We ran SCAN on Na<sub>4</sub>BaS<sub>2</sub>Cl<sub>2</sub> [P4/mmm] (remark: doubtful: it includes the strain energy of another functional's geometry) and found that its E<sub>f</sub> is -1.69 eV per atom.
We ran PBE+D3(BJ) on FeOCl-type titanium nitride bromide (-0.75% (001) biaxial strain) (remark: doubtful) and found that its orientationally averaged effective hole mass (harmonic average) is 0.319 m_0.
We ran GFN1-xTB (tight binding) on ordered AlP<sub>0.5</sub>As<sub>0.5</sub> [R3m] and found that its Voigt–Reuss–Hill shear modulus is 33.57 GPa, its modulus of elasticity (Hill average) is 86.62 GPa, its second-order elastic constant C<sub>11</sub> is 121.9 GPa, its second-order elastic constant C<sub>12</sub> is 47.33 GPa, its second-order elastic constant C<sub>13</sub> is 38.14 GPa and its second-order elastic constant C<sub>33</sub> is 127.6 GPa.
We ran r2SCAN meta-GGA on CrTiN2 [P4/mmm] and found that its density of states within about 0.2 eV of the Fermi energy is 0.308 states/eV per atom, its Fermi velocity averaged over the Fermi surface is 6.002 10⁵ m/s, its electron spin polarization in an energy window around E<sub>F</sub> is -16.60 % and its highest spin magnetic moment among all atomic sites is 2.678 μB.